Calculated properties

[PBEsol] rhombohedral BaSrSbCl (space group R3m): hole conductivity effective mass (directional harmonic mean) = 0.509 m_e, Voigt–Reuss–Hill shear modulus = 11.34 GPa, Hill Young's modulus E_H = 29.31 GPa, elastic stiffness constant C11 = 44.76 GPa, elastic stiffness constant C12 = 21.50 GPa, elastic stiffness constant C13 = 17.45 GPa
[HSE06] orthorhombic Pd2Se3 (space group Pbcn): DOS near E_F (about ±0.4 eV) = 0.419 states/eV per atom